Cu(hfac)2 plus Al(CH3)3 thermal ALD route to Cu on Cu(111), precursor dosed first, doses: 10 Pa for 2 s then 100 Pa for 10 s, with 5 s purges, hfac: hexafluoroacetylacetonate / a mean-field microkinetic model on r2SCAN+rVV10//rev-vdW-DF2 (worse than guessing on published processes) (remark: this model missed its lab check; the precursor already loosens a ligand as it lands; the model has no sink for the precursor's carbon, so any that stays limits growth; growth, off the film's composition, with solid C favoured; the co-reactant alone keeps depositing its own metal) / net number of Cu atoms deposited per unit area per cycle at 300 °C 0.71 atoms/nm²